Calculated properties

compound  system  method  remark  transition level above valence band of In0.5Ga0.5As (0/-2) [eV]
O_i in the interface region of Al2O3 on As-terminated In0.5Ga0.5As(001)  0.0 Å into the amorphous Al2O3 from interface 1, the upper As-terminated (001) face of In0.5Ga0.5As against Al2O3, bonded to 2 Al + 1 Ga at charge 0, bonded to 2 Al at charge -2  r²SCAN  one site in one model; one charge is only metastable; the glass itself may hold the carrier; the defect moves or rebonds away from this site; the same calculation in HSE06 missed its lab check  0.79